r²SCAN on r²SCAN+rVV10 geometries run on Hf2Si2O5N2 in non-crystalline form, reaction Si-N + H2O → Si-OH + H-N of one molecule with one Si-N bond, at one 1.7 Å bond picked as typical, with the attacked Si bonded to 2 O and 2 N, and the leaving N to 3 Si at angles of 122° and 123° to the bond (remark: barely checked against measurements; a learned potential made the glass; other bonds change too; probably about 0.2 eV too low, to judge by coupled cluster on molecules; the search is unsure in glasses with a metal; the highest of 2 saddles; the attacked bond doesn't fully break; a higher saddle may lie on the way) finished: transition-state energy relative to the gas-phase molecule and pristine glass = 1.47 eV
scalar-relativistic r²SCAN run on isolated neutral Be–Ti atom pair, lowest electronic state found, head-on collision, by centre-of-mass energy (remark: not checked against measurements) finished: r_min(E = 300 eV) = 0.4599 Å, r_min(E = 1000 eV) = 0.2834 Å, r_min(E = 3000 eV) = 0.1628 Å
HSE run on wurtzite ZnO with Sr on 8.33% of the cation sites, stress-free, one quasi-random Zn44Sr4O48 cell, single domain (remark: not checked against measurements) finished: elastic stiffness constant C11 = 191 GPa, elastic stiffness constant C12 = 112 GPa, elastic stiffness constant C13 = 99 GPa, elastic stiffness constant C33 = 190 GPa, elastic stiffness constant C44 = 39 GPa
r²SCAN run on InGaZnO4 (amorphous, low density, 4.75 g/cm³), O atom (neighbours Ga at 1.82 Å (which has 3 O), Zn at 1.95 Å (4 O), In at 2.07 Å (4 O); 2.79 Å from the defect) at an O vacancy (charge +1; the missing O was bonded to 2 In and 1 Ga; nearest metals Ga at 1.7 Å, In at 2.3 Å, In at 2.3 Å, Ga at 3.3 Å and Zn at 3.3 Å) (remark: a learned potential made the glass; this form is never the stable one in HSE06) finished: site-projected s spin magnetisation (PAW sphere) = 0.008 electrons, np↑ − np↓ within the atomic PAW sphere = 0.039 electrons
RPBE run on substitutional Sb on Si sites at the (103)[010] symmetric tilt grain boundary of C11b-WSi2, one solute atom per 1.00 nm² (remark: not checked against measurements) finished: ΔE_seg for the lowest-energy segregation site, bulk WSi2 substitutional reference (negative = attractive) = -0.53 eV
TASK run on terminal O atom attached to only one Hf near the a-HfO2/monolayer WSe2 heterointerface, 1.3 Å into the amorphous HfO2 from interface 1 (remark: one site in one model; a metastable level in HSE06; the same calculation in HSE06 missed its lab check) finished: (+1/0) charge transition level above the VBM of monolayer WSe2 = 0.21 eV
ωB97M-V//ωB97X-D3(BJ) run on unimolecular decomposition of the isolated ZnH(SH) cation to ZnH + SH⁺ (remark: not checked against measurements) finished: dissociation energy at 0 K = 4.49 eV
LAK on r²SCAN geometries run on cubic SiC (3C, F-43m) with 3.12% of the carbon atoms replaced by germanium (1.5×10²¹ cm⁻³), periodic array of neutral dopants, at the undoped r2SCAN lattice, no spin-orbit coupling (remark: not checked against measurements) finished: conduction electron group velocity as a fraction of the undoped band's at the filling level for one electron per dopant atom, corrected for folding by the dopant superlattice = 1.01, Bloch character of the unfolded conduction band at the filling level for one electron per dopant atom = 90 %, Ge character of the conduction band at the Fermi level corresponding to one electron per dopant = 2.8 %, projection of the pristine host conduction band onto the atom the dopant replaces, at the Fermi energy assuming one electron per dopant = 0.8 %